Computed values

formula; space group; case; functional; mean outward NN displacement Δr around the defect [Å]; largest host-atom relaxation distance [Å]
CuAl₅; P3̄m1, trigonal; Cu_Al⁰ center (site 3 of 3), 24-atom supercell; DFT (r2SCAN); -0.017; 0.041